Computed values

PdPt2Si6 (I4/mmm), element: Pt
functional: r²SCAN
mean screening shift of Pt 4f7/2: 0.77 eV

Pt$_3$GeSi$_5$ (No. 44), element: Pt
functional: r²SCAN
mean screening shift of Pt 4f7/2: 0.78 eV